Q: What does DFT-r2SCAN give for a substitutional lithium impurity at the magnesium site paired with a substitutional aluminum impurity at the magnesium site in MgO (charge 0, atom: Al with 6 O at 1.93 to 2.02 Å, part of the defect)?
A: The ground-state Bader charge of Al is 2.50 e.

Task: estimate the DFT-r2SCAN result for a substitutional yttrium impurity at the aluminum site paired with a substitutional magnesium impurity at the aluminum site in corundum (Al2O3) (charge state -1).
Answer: q_Bader(Al) for one atom 2.9 Å from the defect center 2.51 e, q_Bader(O) for one atom 3.0 Å from the defect center -1.65 e, q_Bader(O) for one atom 3.1 Å from the defect center -1.63 e, q_Bader(O) for one atom 3.2 Å from the defect center -1.65 e, q_Bader(O) for one atom 3.4 Å from the defect center -1.61 e and 2-atom average of the Al net atomic charge (Bader) at 3.6 Å from the defect center 2.51 e

Task: estimate the DFT-r2SCAN result for an added Al atom (bonded to 1 O at 1.84 Å and 4 N at 2.03 to 2.12 Å; 0.4 Å outside the electrode's outer plane) at Al on Ti's site (0.4 Å outside the electrode's outer plane) in a stack of MIM structure with a monoclinic HfO2(010) dielectric and TiN(001) electrodes (remark: one small model of the interface; the stack has a lower, rebuilt form).
Answer: Bader charge on Al in the ground state 2.54 e

Q: What does DFT-r2SCAN give for cleavage fracture on a (100) plane decorated with Al_Cu substitutional defects in Cu [#225] (Al coverage 3.92 atoms nm⁻² or 1 per 4 primitive 1×1 cells, no net cell charge, cleavage through a 1.79 Å interlayer gap, Al on the relaxed free surface after separation)?
A: The Bader charge on Al is 1.22 e, the minimum Al-Cu distance is 2.528 Å and the Al height above the topmost host atom is 0.06 Å.

Q: What does DFT-r2SCAN give for cleavage fracture on a (001) plane decorated with Al_Mo substitutional defects in MoSi2 [#139] (C11b structure, 2.44 Al per nm² or 1 per 4 primitive cells of the plane, charge-neutral cell, cleaved between atomic planes 1.33 Å apart, Si-terminated on both sides, Al at the relaxed surface after cleavage)?
A: The Bader charge on Al is 1.74 e, the minimum Al-Si distance is 2.669 Å and the Al height above the topmost host atom is -1.30 Å.

Task: estimate the r²SCAN (VASP) result for Al solute atom at an Ag lattice site, coherent TB on (111), in Ag [#225].
Answer: Q_Bader(Al), site nearest the fault plane 1.0 e, closest aluminum–silver contact at the position nearest the plane of the fault 2.873 Å, distance of the Al atom from its nominal position when occupying the site nearest the fault plane 0.00 Å, net atomic charge of Al from Bader analysis, far from the fault 1.0 e, shortest nearest-neighbour distance d(Al–Ag) at a site remote from the fault 2.874 Å and off-site shift Δr(Al) at a site remote from the fault 0.00 Å

Task: estimate the r²SCAN on r²SCAN+rVV10 geometries result for an Al atom (in CH3AlCl; bonded to C and Cl, and to 2 Cl of the surface) of reacted AlMe2Cl (split into CH3AlCl2 (with Cl from the slab, on Cl) and CH3 (on Si)) on α-cristobalite SiO2(101) with 4.9 Cl per nm² (coverage 0.61 per nm²) (remark: other products may be lower).
Answer: Bader charge on Al in the ground state 2.32 e, final-state partial charge on Al from Bader analysis, including the charge of the core hole 2.40 e and adsorbate's uptake of Bader electrons in response to core ionisation (overstates the charge transfer) 0.38

Q: What does r²SCAN on r²SCAN+rVV10 geometries give for a surface Al atom (bonded to H and 9 Al; 0.2 Å above the adsorbate-free surface's top heavy atom) beside the adsorbed product of the step NH3 → NH2* + H* (NH3 dissociates at a bond to H) on bare (111)-oriented aluminum surface (0.91 nm⁻² coverage) (remark: the product may have lower forms)?
A: The Bader charge on Al in the ground state is 0.71 e and the final-state partial charge on Al from Bader analysis, including the charge of the core hole is -0.71 e.

Q: What does DFT-r2SCAN give for a substitutional carbon impurity at the nitrogen site paired with a substitutional beryllium impurity at the aluminum site in AlN (charge state 0)?
A: The q_Bader(Al) for one atom 4.1 Å from the defect center is 2.40 e.

Q: What does DFT-r2SCAN give for a substitutional molybdenum impurity at the indium site paired with a substitutional aluminum impurity at the indium site in bixbyite In2O3 (charge +3, on the In site with 6 O at 2.18 Å and the In site with 6 O at 2.13 to 2.23 Å, atom: Al with 5 O at 1.85 to 1.97 Å, part of the defect)?
A: The ground-state Bader charge of Al is 2.51 e.

Task: estimate the r²SCAN on r²SCAN+rVV10 geometries result for an Al atom (in C2H6Al; bonded to 2 C, and to 3 Mo of the surface) of the adsorbed product of the step AlHMe2 → AlMe2* + H* on bare Mo(110) (coverage 0.89 per nm²) (remark: the product may have lower forms).
Answer: Bader charge on Al in the ground state 1.74 e, final-state partial charge on Al from Bader analysis, including the charge of the core hole 0.86 e and adsorbate's uptake of Bader electrons in response to core ionisation (overstates the charge transfer) 1.60

Task: estimate the r²SCAN on r²SCAN+rVV10 geometries result for a surface Al atom (bonded to 6 Ru and 4 Al, and to Mg of the adsorbate; 0.1 Å below the adsorbate-free surface's top heavy atom; one of 2 alike) beside intact adsorbed MgCp2 on clean RuAl(110) surface (1.00 nm⁻² coverage) (remark: partly dissociated, with a bond stretched by over 18%; at best metastable, as a reacted form is lower).
Answer: Bader charge on Al in the ground state 1.75 e and final-state partial charge on Al from Bader analysis, including the charge of the core hole 0.30 e

Q: What does DFT-r2SCAN give for an interstitial Al impurity in hydrogenated silicon carbonitride dielectric (amorphous SiCN:H, [H] = 39 at.%) (charge state +1, averaged over cells) (remark: the glass is a bond-switching model)?
A: The Bader charge of Al at the transition state of migration is 1.40 e, the NN distance of Al (migration transition state, TS) is 1.92 Å and the strain energy of the glass at the transition state of migration is 2.44 eV.

Task: estimate the r²SCAN on r²SCAN+rVV10 geometries result for an Al atom (in C2H6Al; bonded to 2 C, and to 2 O of the surface) of the adsorbed product of the step O-H* + AlMe3 → O-AlMe2* + CH4 on GaAs(110) with one OH on each surface Ga atom and one H on each surface As atom (0.74 nm⁻² coverage) (remark: the surface is metastable, as it has a lower form; the product may have lower forms).
Answer: Bader charge on Al in the ground state 2.37 e, final-state partial charge on Al from Bader analysis, including the charge of the core hole 2.58 e and adsorbate's uptake of Bader electrons in response to core ionisation (overstates the charge transfer) 0.27

Task: estimate the r²SCAN on r²SCAN+rVV10 geometries result for an Al atom (in CH3AlCl; bonded to C and Cl, and to 2 O of the surface) of reacted AlMe2Cl (split into CH3AlCl (on Ga and O) and CH3 (on Ga)) on beta-Ga2O3 (010) (clean surface) (0.73 nm⁻² coverage) (remark: the surface is metastable, as it has a lower form; other products may be lower).
Answer: Bader charge on Al in the ground state 2.38 e, final-state partial charge on Al from Bader analysis, including the charge of the core hole 2.62 e and adsorbate's uptake of Bader electrons in response to core ionisation (overstates the charge transfer) 0.29